Calculated properties

We ran HSE06 on an O vacancy plus 2 extra H atoms near the interface between (001)-oriented bixbyite In$_2$O$_3$ and an amorphous Al$_2$O$_3$ overlayer (1.2 angstroms inside the Al$_2$O$_3$ (amorphous) from interface 1) (remark: one site in one model; one charge is only metastable; the passivant doesn't stay bonded at the defect; includes a wider rearrangement of the stack; its depth differs with its charge; this method missed its lab check) and found that its +4/+2 transition level above the VBM of bixbyite In$_2$O$_3$ is 2.91 eV.